First-principles data

| Crystal | Symmetry | System | Functional | Remark | Result |
|---|---|---|---|---|---|
| Zr₃TaN₄ (zirconium tantalum nitride) | P4/mmm | - | PBEsol | - | net magnetic moment μ 0.00 μB/atom |
| CaPbSiO₅ | C2/c | - | HSE06 | - | computed direct band gap 3.53 eV |
| Tm₂Rh₃Ge₅ (thulium rhodium germanide) | C2/c | (0 1 0)-oriented surface | r2SCAN | - | surface energy 1.25 J/m2 |
| CaTh₄(AsO₄)₆ | I-4m2 | - | a fit to the RPA's screening (on r2SCAN's bands) | - | range-separation parameter μ 1.35 Å⁻¹ |
| O3-lithium chromium oxide | - | ion: O, by: vacancy, directions: 1 | a search for hops corrected in HSE06 (with a learned potential, which alone relaxed some or all structures) | here with no correction for the supercell's size | HSE06 hybrid-functional diffusion barrier of oxygen vacancies along the easiest route 2.09 eV |
| intermetallic Ti₂Mo₃CoAl₂ | C2/m | - | r2SCAN | - | formation enthalpy -0.13 eV per atom |
| Bi₂NiGeO₆ | R3 | - | r2SCAN | - | modulus of rigidity 53 GPa; elastic modulus (E) 139 GPa |
| Sr₂Ca₃CdO₆ (strontium calcium cadmium oxide) | Fddd | (0 1 0)-oriented surface | r2SCAN | - | surface energy 0.69 J/m2 |